Formula & Space group & Case & Functional & Remark & Result \\
\hline
trigonal Sc$_{3}$RhCu$_{2}$ & P-3m1 & (10-10) facet, 7.8 Å film & HSE & doubtful: it includes the strain energy of another functional's geometry & surface energy γ 1.6 J/m2 \\
tetragonal Pt$_{2}$AgZn$_{2}$ & P4/mbm & (100) facet, 7.3 Å film & HSE & - & calculated energy band gap 0.0 eV \\
CrMnAl$_{2}$ & - & slab model of the (110) surface, about 10 Å thick, with Ga for the outermost Al & GGA-PBEsol & doubtful & mean NN distance 2.399 angstrom; z$_{max}$ − z$_{min}$ of the atomic positions 8.840 angstrom; shortest interatomic distance between a substituted site and the remainder of the film 2.584 angstrom \\
YIr3AlB & P63/mmc & - & BEEF-vdW & - & Debye temperature Θ$_{D}$ from the average sound velocity 365.2 K \\
tetragonal GaAl$_{2}$BN$_{4}$ & I-4 & (100) facet, 4.2 Å film & HSE & - & ionization potential (IP) 5.9 eV \\
monoclinic Ba$_{2}$SrReO$_{6}$ & C2/m & (010) facet, 8.9 Å film & HSE03 & doubtful: the average over energy may be far from the value at the Fermi level itself, and can even change the other way & D(E) averaged from about 0.2 eV below to about 0.2 eV above E$_{F}$ 0.344 states/eV per atom \\
monoclinic Li$_{4}$SrBi$_{2}$ & C2/m & - & DD-RSH-CAM & - & optical absorption threshold at 10 per micron 2.037 eV; optical reflectance for 589 nm light 41.47 %; real refractive index (589 nm) 4.536; k at 589 nm 0.592; real refractive index (193 nm) 0.823; k at 193 nm 1.944 \\
monoclinic Bi$_{2}$SSeI$_{2}$ & Pm & freestanding sheet, 2 layers & rVV10 & - & electron band mass 0.22 m0 \\
SrAg4Ge2 & P2/m & neutral Ge vacancy, 28-atom cell & BLYP & - & D(E) averaged from about 0.4 eV below to about 0.4 eV above E$_{F}$ 0.349 states/eV per atom \\
cubic ZrNi$_{4}$In & F-43m & Pd on the Ni site (PdNi), 1 in 16 & r²SCAN & - & D(E) averaged from about 0.4 eV below to about 0.4 eV above E$_{F}$ 0.793 states/eV per atom \\
tetragonal LaYIn$_{6}$ & P4/mmm & Tl on the In site (TlIn) (next to 8 In, 2 La and 2 Y), 1 in 24 & PET-MAD-S 1.6 (machine-learned potential) & - & energy of substitution 0.3 eV \\
tetragonal La$_{2}$Ni$_{2}$Sn & P4/mbm & neutral La-site vacancy (VLa), 30-atom cell & LDA & - & D(E) averaged from about 0.4 eV below to about 0.4 eV above E$_{F}$ 0.747 states/eV per atom \\